DFT (r2SCAN) gives Ag2SnV3S6 (P-62m) a theoretical fundamental gap including spin–orbit effects of 0.00 eV. hybrid DFT (HSE06) gives Sn6TeSe2S3 (C2/m, no. 12) a theoretical fundamental gap including spin–orbit effects of 0.00 eV. DFT (r2SCAN) predicts that VRuRhPt (Pmmm) has a theoretical fundamental gap including spin–orbit effects of 0.00 eV. DFT (r2SCAN) gives BaZnSn3 (I4mm, no. 107) a theoretical fundamental gap including spin–orbit effects of 0.00 eV. hybrid DFT (HSE06) gives BaAu2BiSb (P4/nmm, no. 129) a theoretical fundamental gap including spin–orbit effects of 0.00 eV. DFT (r2SCAN) predicts that Ti4AuSiN2 (P-6m2, no. 187) has a theoretical fundamental gap including spin–orbit effects of 0.00 eV. r²SCAN+rVV10 gives Sr3Au2Sb2 (C2/m, no. 12) a theoretical fundamental gap including spin–orbit effects of 0.00 eV. DFT (r2SCAN) gives La4IrPd2 (C2/m, no. 12) a theoretical fundamental gap including spin–orbit effects of 0.00 eV. DFT (r2SCAN) gives La3Sc7Ir4 (C2/m, no. 12) a theoretical fundamental gap including spin–orbit effects of 0.00 eV. hybrid DFT (HSE06) predicts that Cs4PbGe3Cl12 (Im-3m, no. 229) has a theoretical fundamental gap including spin–orbit effects of 1.11 eV. DFT (r2SCAN) predicts that NiCu6Au (P4/mmm, no. 123) has a theoretical fundamental gap including spin–orbit effects of 0.00 eV. DFT (r2SCAN) gives Ba2Au4Ga3Sb (P-4m2, no. 115) a theoretical fundamental gap including spin–orbit effects of 0.00 eV.